First-principles data

According to DFT-r2SCAN, Pd2AuAgSn4 (space group P-3m1, #164) (+1% [0001] uniaxial strain) has a N(E) within ~0.2 eV of EF of 0.346 states/eV per atom and a uniaxial stress (tension positive) of 0.852 GPa.

According to vdW-DF-cx, LaCuAuSn2 (space group I-4m2, #119) has a N(E) within ~0.2 eV of EF of 0.286 states/eV per atom.

At the GLLB-SC level, Mg4Hg4S7Se (space group P3m1, #156) shows an average electron effective mass of 0.16 m0.

According to DFT-PBEsol, beta-Ga2O3 (space group C2/m, #12) has a ΔHf of -1.97 eV atom⁻¹. In the lab, it shows a formation enthalpy of -260.3 kcal/mol (β, 298 K).

According to rev-vdW-DF2, Ge3Bi2Te6 (space group R-3m, #166) has a ΔHf of -0.15 eV atom⁻¹. Experimentally, it has a formation enthalpy of -234 kJ/mol.

At the DFT-r2SCAN level, BaCaNH (space group P6_3mc, #186) (+2.4% strain along the [0001] axis, no transverse cell relaxation) (remark: doubtful: two programs disagree under PBEsol) shows a hole effective mass (harmonic mean over directions) of 1.872 m0.

At the DFT-HSE06 level, Pb4GaVO8 (space group Cmmm, #65) (pressure: 2 GPa) shows a calculated smallest direct gap of 2.195 eV.

At the DFT-PBEsol level, ZnIn2 (space group Fm-3m, #225) shows an incompressibility of 50 GPa.